| Compound | Space group | Case | Theory | Remark | Result |
|---|---|---|---|---|---|
| trigonal CCrMoN | P3m1, No. 156 | (0001) biaxial strain, ε = +2% | r2SCAN | doubtful: it includes the strain energy of another functional's geometry | total energy per atom referenced to zero strain -6.754 meV/atom |
| trigonal AlInN₂ | P3m1, No. 156 | -1.5% strain applied along the [0001] axis | MACE-MPA-0 (machine-learned potential) | - | total energy per atom referenced to zero strain 2.088 meV/atom; σ (uniaxial, tension positive) -3.308 GPa |
| monoclinic Ga₄InN₆Y | Cm, No. 8 | (010) biaxial strain, ε = +3.6% | PBE | - | total energy per atom referenced to zero strain 26.43 meV/atom; average in-plane stress (σxx + σyy)/2 (tensile > 0) 8.797 GPa |
| O3-NaO₂Rh | - | (0001) biaxial strain, ε = -1.5% | MACE-MPA-0+D3(BJ) (machine-learned potential) | - | total energy per atom referenced to zero strain 4.287 meV/atom; average in-plane stress (σxx + σyy)/2 (tensile > 0) -4.202 GPa |